First-principles data

With r2SCAN, we obtain for LaScSi [I4/mmm] a shear modulus of 43 GPa and a Young modulus of 106 GPa.

Calculations on triclinic K$_6$F$_7$ [P$\bar{1}$] with r²SCAN+rVV10 yield a shear modulus of 11 GPa and a Young modulus of 28 GPa.